Simulation summary

## cubic H6 Ra2 Ru1 [Fm-3m, #225]
r2SCAN+rVV10 results
volume: 15 Å³/atom